{"compound": "Sc4O4(OH)3F", "space_group": "Cm, No. 8", "system": "start: HSE06", "method": "G₀W₀@HSE06", "smallest direct quasiparticle gap from G0W0 on top of HSE06, including SOC [eV]": 8.06, "smallest vertical gap relative to the band gap Eg, both from HSE06-based G₀W₀ with spin-orbit effects included [eV]": 0.28}